Calculated properties

formula, case, method, remark, thermodynamic energy threshold E_thr at 0 K [eV]
gas-phase dissociative electron attachment e⁻ + SiF2(OtBu) → SiF2 + OtBu⁻, -, CCSD(T)//ωB97X-D3(BJ), not checked against measurements, 1.10
gas-phase dissociative ionization e⁻ + BMe2(hfac) → BMe(hfac)⁺ + CH3 + 2 e⁻, hfac: hexafluoroacetylacetonato, PBE0-D3(BJ)//ωB97X-D3(BJ), not checked against measurements, 9.20
the gas-phase ion-pair formation e⁻ + Pt(OH)(hfac) → Pt(OH)⁺ + hfac⁻ + e⁻, hfac: hexafluoroacetylacetonato, B2GP-PLYP-D3(BJ)//ωB97X-D3(BJ), not checked against measurements, 8.85
gas-phase dissociative ionization e⁻ + Sc(OH)(OiPr)2 → Sc(OiPr)2 + OH⁺ + 2 e⁻, -, ωB97M-V//ωB97X-D3(BJ), not checked against measurements, 18.37
gas-phase dissociative electron attachment e⁻ + Nb(NtBu)Br → Nb(NtBu) + Br⁻, -, CCSD(T)//ωB97X-D3(BJ), not checked against measurements; some of this molecule's thresholds have a large triples correction, 0.86
"e + BF3(pyridine) → BF3⁻ + pyridine (dissociative attachment, gas phase)", py: pyridine, CCSD(T)//ωB97X-D3(BJ), not checked against measurements, 1.65
gas-phase dissociative ionization e⁻ + VH(OEt)3 → V(OEt)3⁺ + H + 2 e⁻, -, PBE0-D3(BJ)//ωB97X-D3(BJ), not checked against measurements, 8.47
the gas-phase ion-pair formation e⁻ + CoCp(CO)(NMe3) → CoCp(NMe3)⁻ (as loosely held pieces) + CO⁺ + e⁻, -, B2GP-PLYP-D3(BJ)//ωB97X-D3(BJ), not checked against measurements; a ground state's spin is unsure; spin-contaminated, 15.21
gas-phase dissociative electron attachment e⁻ + SiCl2(NEt2) → SiCl(NEt2)⁻ + Cl, -, CCSD(T)//ωB97X-D3(BJ), not checked against measurements, 2.43
gas-phase dissociative electron attachment e⁻ + Pt(OH)(hfac) → Pt(OH)⁻ + hfac, hfac: hexafluoroacetylacetonato, B2GP-PLYP-D3(BJ)//ωB97X-D3(BJ), not checked against measurements, 1.84
gas-phase ion-pair formation e⁻ + Co(vtms)(CO)(NO) → Co(vtms)(NO)⁻ + CO⁺ + e⁻, vtms: vinyltrimethylsilane, PBE0-D3(BJ)//ωB97X-D3(BJ), not checked against measurements, 14.61
gas-phase dissociative ionization e⁻ + InF3(NHMe2) → InF2(NHMe2) + F⁺ + 2 e⁻, -, CCSD(T)//ωB97X-D3(BJ), not checked against measurements, 22.24
gas-phase ion-pair formation e⁻ + ScCl2(OtBu) → ScCl2⁻ + OtBu⁺ (rearranged) + e⁻, -, ωB97M-V//ωB97X-D3(BJ), "not checked against measurements; unsure, as CCSD(T) disagrees", 9.38
the gas-phase dissociative ionization e⁻ + ZrCl2(OMe)2 → ZrCl(OMe)2 + Cl⁺ + 2 e⁻, -, CCSD(T)//ωB97X-D3(BJ), not checked against measurements, 17.99
gas-phase dissociative ionization e⁻ + PMe2(SiMe3) → PMe2 + SiMe3⁺ + 2 e⁻, -, PBE0-D3(BJ)//ωB97X-D3(BJ), not checked against measurements, 9.20
electron-induced heterolysis ZrCl3(O2CH) → ZrCl3⁺ + O2CH⁻ in the gas phase, -, CCSD(T)//ωB97X-D3(BJ), not checked against measurements, 9.76